lone Au atom adsorbed on Rh(111) with both in-plane lattice constants expanded by 1.5% by DFT-PBEsol (remark: the same calculation in r2SCAN+rVV10 missed its lab check on metal adatoms) => adsorption energy relative to the free atom (negative = bound) -3.412 eV